Simulation summary

Within HSE06 ΔSCF on r²SCAN+rVV10 geometries, an S atom (bonded to 4 F) of gaseous sulfur tetrafluoride (SF4) (isolated molecule) is found to have a core-level S 2p3/2 binding energy (from the vacuum level, calibrated to one measured line) of 177.76 eV and a core-level S 2p3/2 binding-energy shift (relative to S bonded to 2 H in gaseous H2S) of 7.56 eV.
Within RPBE, TiN in Fm$\bar{3}$m ((111)[$\bar{1}$$\bar{1}$2] shear loading, all other σ$_{ij}$ = 0) is found to have a true shear stress (at 1.4% shear strain) of 2.71 GPa, a true shear stress (at 3.5% shear strain) of 6.60 GPa, a true shear stress (at 7% shear strain) of 12.4 GPa, a true shear stress (at 10.5% shear strain) of 17.5 GPa and a true shear stress (at 14% shear strain) of 21.7 GPa.
Within scalar-relativistic LDA, a free pair of neutral potassium and zirconium atoms (most stable electronic state found, E = 0 for the dissociated atoms) (remark: not checked against measurements) is found to have an interaction energy (0.6 Å apart) of 796.1 eV, an interaction energy (0.7 Å apart) of 493.6 eV, an interaction energy (0.8 Å apart) of 313.7 eV, an interaction energy (0.9 Å apart) of 199.7 eV, an interaction energy (1 Å apart) of 129.7 eV and an interaction energy (1.1 Å apart) of 86.50 eV.
Within B2GP-PLYP-D3(BJ)//ωB97X-D3(BJ), gaseous CBr3I (name: tribromoiodomethane) (remark: not checked against measurements; the ion is at best metastable) is found to have an adiabatic ionization energy (the cation is rearranged) of 9.43 eV.
the gas-phase dissociative electron attachment e⁻ + GeMe2(NH2) → GeMe2⁻ + NH2 was studied in CCSD(T)//ωB97X-D3(BJ) (remark: not checked against measurements), where its thermochemical threshold energy at 0 K equals 1.99 eV.
Within r²SCAN+rVV10, the removal of one surface atom as CF2(g) on initially bare diamond(100), with symmetric dimers (2×1), after adsorbing 23.7 F per nm² (1.01 nm² cell) (remark: not checked against measurements; a rebuilt layer, which a real surface needn't reach; an upper bound; r2SCAN+rVV10's magnetism here may be an artefact) is found to have a removal energy (at the easiest site found, with any ligands taken from the surface) of 2.80 eV.
Within DD-PBE0 on HSE06 geometries, interstitial vanadium (V, which isn't a vacancy) in diamond cubic Si in Fd-3m (charge +1, spin 2, about D2d symmetry, nucleus: Si with 4 Si at 2.35 to 2.36 Å, 6.1 Å from the atom with the most spin, mean of 8 alike) (remark: the ground state is unsure; the isotropic part lacks core polarization) is found to have an isotropic ²⁹Si hyperfine coupling a of -1.80 MHz and an axial ²⁹Si hyperfine coupling b (A∥ = a + 2b) of -0.21 MHz.
Within r²SCAN on r²SCAN+rVV10 geometries, the adsorbed product of the step Hf-O-H* + SiCl4 → Hf-O-SiCl3* + HCl (earlier: HfCl4 binds at O-H and loses Cl as HCl, then H2O replaces the grafted group's Cl with OH, releasing HCl (three times)) on low-cristobalite SiO$_2$ (101) facet terminated by single silanols at 4.9/nm² (surface concentration Γ = 0.61 nm⁻²) (remark: the product may have lower forms) is found to have a shift of the vacuum level by the adsorbate (relative to the adsorbate-free surface) of -0.15 eV.
TiCl3 adsorbed on Si-terminated TiSi(210) (axes b < c < a) was studied in r²SCAN+rVV10//rev-vdW-DF2 (remark: the same calculation in rev-vdW-DF2 missed its lab check), where its adsorption energy (negative if bound) equals -3.13 eV and its formation energy (against Ti(s), HCl(g) and H2(g)) equals -6.17 eV.
Within harmonic transition-state theory on optB88-vdW//rev-vdW-DF2, the reaction Al(C2H5)2F* → Al(C2H5)F* + C2H5* on Al-terminated Al3Ta(110) (remark: the same calculation in rev-vdW-DF2 missed its lab check on barriers) is found to have a log10 of the forward rate constant in s⁻¹ (200 °C) of 11.6, a log10 of the forward rate constant in s⁻¹ (300 °C) of 12.1, a log10 of the forward rate constant in s⁻¹ (400 °C) of 12.4, a log10 of the backward rate constant in s⁻¹ (300 °C, per site at unit coverages) of 13.1 and a log10 of the reaction probability per collision from the gas (300 °C) of 0.0.
A pair made of a N dopant on an As site and a vacant As site in zinc-blende GaAs (charge 0, spin 1/2, about C1 symmetry, nucleus: As with 4 Ga at 2.43 to 2.56 Å, 2.56 Å from the atom with the most spin) was studied in r²SCAN on HSE06 geometries (remark: this charge is never the stable one; the isotropic part lacks core polarization; in a test radical the isotropic part was over 25% off the all-electron value), where its isotropic ⁷⁵As hyperfine coupling a equals 164 MHz and its axial ⁷⁵As hyperfine coupling b (A∥ = a + 2b) equals 21.5 MHz.
Within HSE, Ir on Mo's site in 2H-MoS2 in P63/mmc is found to have a zero phonon line (hole capture at charge -1) of 0.83 eV, a relaxation energy (hole capture at charge -1) of 0.26 eV, a mean phonon energy (hole capture at charge -1) of 17 meV, a classical barrier to nonradiative capture (hole capture at charge -1) of 0.32 eV, an emission peak if radiative (hole capture at charge -1) of 0.57 eV and an emission width at 300 K (hole capture at charge -1) of 0.28 eV.
A surface Ta atom (bonded to 5 N, and to Cl of the adsorbate; level with the adsorbate-free surface's top heavy atom) beside reacted Cl2 (split into 2 × Cl (on Ta)) on clean (100) facet of the cubic polymorph of TaN (distorted structure) (surface concentration Γ = 0.65 nm⁻²) was studied in RPBE ΔSCF on r²SCAN+rVV10 geometries (remark: its lab check passed, but had no case like this; the thin slab distorts; the surface is metastable, as it has a lower form; the slab is probably too thin, so it may be 0.4 eV off; its calibration, in a metal, may not carry over; other products may be lower), where its core-level Ta 4f7/2 binding energy (from the Fermi level, calibrated to one measured line) equals 24.08 eV.
An O atom (bonded to 3 Ga; 3.72 Å from the defect) at an O vacancy holding two H (charge 0; as two H on metals; the missing O was bonded to 1 In and 2 Ga; nearest metals Ga at 1.9 Å, In at 2.4 Å, In at 3.1 Å, Ga at 3.3 Å and Ga at 3.4 Å) in amorphous In-Ga mixed oxide with a molar In-to-Ga ratio of 1:2 was studied in HSE06 on r²SCAN geometries (remark: such values missed their lab check; a learned potential made the glass; includes a lasting rearrangement of the glass), where its quadrupole coupling C_Q of ¹⁷O equals 4.58 MHz.
SiHI2 adsorbed on Si-terminated hexagonal MoSi2(10-11) was studied in optB88-vdW//rev-vdW-DF2 (remark: the same calculation in rev-vdW-DF2 missed its lab check; the surface itself rearranges; an adsorbate has partly split; some starts fell apart, so it may be short-lived), where its formation energy (against HI(g), SiH4(g) and H2(g)) equals -2.67 eV.
Within a mean-field microkinetic model on r²SCAN+rVV10//rev-vdW-DF2 (worse than guessing on published processes), thermal ALD of CoSi with Co(iPr-dad)2 precursor followed by SiH$_4$ co-reactant on CoSi(100) (Co/Si termination) (doses: 10 Pa for 2 s then 100 Pa for 10 s, with 5 s purges, iPr-dad: 1,4-diisopropyl-1,4-diazabutadiene) (remark: this model missed its lab check; growth from the precursor alone may be false; the model has no sink for the precursor's carbon, so any that stays limits growth; the slab's lower magnetic state isn't used; no growth of CoSi, with solid SiC favoured; that may be false, as this functional puts deposition too far uphill) is found to have a net Co growth per cycle (300 °C) of 0.00 atoms/nm², a net Si growth per cycle (300 °C) of 0.00 atoms/nm², a net Co growth per cycle (400 °C) of 0.00 atoms/nm² and a net Si growth per cycle (400 °C) of 0.00 atoms/nm².